Computed values

NdGeSi [Imma], (001) biaxial strain, ε$_{∥}$ = -4.5%, ε$_{⊥}$ = 0 by GGA-PBE (remark: doubtful) → N(E) within ~0.2 eV of E$_{F}$ 1.312 states/eV per atom, spin polarisation of the electronic states near the Fermi level 67.72 %, total energy per atom referenced to zero strain 40.18 meV/atom
Li$_{2}$Si [R-3m], [0001] axis strained by -3%, remaining dimensions unchanged by GGA-PBE → N(E) within ~0.2 eV of E$_{F}$ 0.194 states/eV per atom
NiFeBP [Pm] by r²SCAN → N(E) within ~0.2 eV of E$_{F}$ 0.511 states/eV per atom
fcc elemental magnesium by WC → N(E) within ~0.2 eV of E$_{F}$ 0.470 states/eV per atom, avg. Fermi velocity v$_{F}$ 11.37 10⁵ m/s
Sn$_{2}$Si$_{3}$C$_{5}$ [R3m] by r2SCAN+rVV10 → N(E) within ~0.2 eV of E$_{F}$ 0.135 states/eV per atom
TaSnSeTe$_{3}$ [P3m1] by r²SCAN → N(E) within ~0.2 eV of E$_{F}$ 0.771 states/eV per atom
ZnCdO$_{2}$ [P4mm], cell parameters taken from SnZnO$_{2}$ by r2SCAN+rVV10 → N(E) within ~0.2 eV of E$_{F}$ 0.176 states/eV per atom, avg. Fermi velocity v$_{F}$ 4.961 10⁵ m/s
bcc elemental iron [Im-3m] by GGA-PBE → N(E) within ~0.2 eV of E$_{F}$ 0.897 states/eV per atom, avg. Fermi velocity v$_{F}$ 4.185 10⁵ m/s, spin polarisation of the electronic states near the Fermi level 48.51 %, maximum spin magnetic moment on a single atom 2.146 Bohr magnetons [measured: ordered moment = 2.18 μB (for Fe, spin moment, 3d plus 4s, neutron diffraction)]
WNbTa$_{2}$C$_{4}$ [P-6m2], (0001) biaxial strain, ε$_{∥}$ = -3%, ε$_{⊥}$ = 0 by r²SCAN → N(E) within ~0.2 eV of E$_{F}$ 0.577 states/eV per atom, total energy per atom referenced to zero strain 51.31 meV/atom, average in-plane stress (tensile positive) -25.86 GPa
LaSc$_{3}$C [Pm-3m] by LDA → N(E) within ~0.2 eV of E$_{F}$ 1.264 states/eV per atom
Ga$_{2}$PdLa [Cmmm], [001] axis strained by -3%, remaining dimensions unchanged by PBE+rVV10L → N(E) within ~0.2 eV of E$_{F}$ 0.643 states/eV per atom
MoZrC$_{2}$ [P4/mmm], +1.5% (001) biaxial strain by r²SCAN → N(E) within ~0.2 eV of E$_{F}$ 0.424 states/eV per atom, avg. Fermi velocity v$_{F}$ 6.388 10⁵ m/s, average in-plane stress (tensile positive) 9.087 GPa
monoclinic copper difluoride [P2$_{1}$/c] by GGA-PBE (remark: not the ground state; doubtful) → N(E) within ~0.2 eV of E$_{F}$ 0.215 states/eV per atom, spin polarisation of the electronic states near the Fermi level -87.06 %
GaNiLa$_{2}$Sb$_{4}$ [P-4m2] by r2SCAN+rVV10 → N(E) within ~0.2 eV of E$_{F}$ 0.366 states/eV per atom
PbRu$_{2}$SrO$_{6}$ [P4/mmm], under 2 GPa by revTPSS → N(E) within ~0.2 eV of E$_{F}$ 1.004 states/eV per atom
MoWN$_{2}$ [Pmm2] by GGA-PBE → N(E) within ~0.2 eV of E$_{F}$ 0.533 states/eV per atom, avg. Fermi velocity v$_{F}$ 5.347 10⁵ m/s
TiNi4Al [F-43m] by LAK → N(E) within ~0.2 eV of E$_{F}$ 0.722 states/eV per atom
Pd$_{3}$TaTi$_{2}$Ge$_{3}$ [Amm2], +1.5% (100) biaxial strain by GGA-PBE → N(E) within ~0.2 eV of E$_{F}$ 0.549 states/eV per atom, total energy per atom referenced to zero strain 4.429 meV/atom, average in-plane stress (tensile positive) 2.792 GPa
ErP [Fm-3m] by GGA-PBEsol → N(E) within ~0.2 eV of E$_{F}$ 7.862 states/eV per atom, avg. Fermi velocity v$_{F}$ 0.394 10⁵ m/s, spin polarisation of the electronic states near the Fermi level -95.97 %, maximum spin magnetic moment on a single atom 2.638 Bohr magnetons [measured: ordered moment = 5.7 μB (for Er)]
FeSi [Pm-3m] by GGA-PBEsol (remark: doubtful) → N(E) within ~0.2 eV of E$_{F}$ 0.217 states/eV per atom
AlAgCoAs [Pm], (001) biaxial strain, ε$_{∥}$ = -2.25%, ε$_{⊥}$ = 0 by GGA-PBE → N(E) within ~0.2 eV of E$_{F}$ 0.541 states/eV per atom, total energy per atom referenced to zero strain 11.60 meV/atom, average in-plane stress (tensile positive) -5.609 GPa
LiBi [P4/mmm], at 1 GPa by GGA-PBEsol (remark: doubtful) → N(E) within ~0.2 eV of E$_{F}$ 0.314 states/eV per atom
WC-type niobium(III) nitride [P-6m2], (0001) biaxial strain, ε$_{∥}$ = +2.25%, ε$_{⊥}$ = 0 by LDA → N(E) within ~0.2 eV of E$_{F}$ 0.137 states/eV per atom, total energy per atom referenced to zero strain 27.25 meV/atom, average in-plane stress (tensile positive) 17.37 GPa
Ni$_{2}$CoIrSi$_{4}$ [Pm], -1.5% (001) biaxial strain by GGA-PBE → N(E) within ~0.2 eV of E$_{F}$ 0.362 states/eV per atom, total energy per atom referenced to zero strain 5.682 meV/atom, average in-plane stress (tensile positive) -4.892 GPa